PBEsol gives YLiSe₂ [R3̄m] (on the lattice of LiYS2) a mean nearest-neighbour distance of 2.668 Å and a ⟨d⟩ from the Se site to its 6 NNs of 2.700 Å.

HSE06 gives Sn₃Pb₃SeS₅ [Cm] (+1.5% biaxial strain in the (100) plane, other dimensions held) a mean nearest-neighbour distance of 2.756 Å, a shortest Pb nearest-neighbour distance of 2.777 Å and a d_max from Pb to its first coordination shell of 2.797 Å.